Computed values

Nb10CoIr (C2/m) | r²SCAN | average distance from Ir to its 8 nearest neighbors: 2.783 Å | average distance from Co to its 8 nearest neighbors: 2.776 Å
Ti3Mn3Ir2RhSn3 (Imm2) | r²SCAN | average distance from Ir to its 8 nearest neighbors: 2.681 Å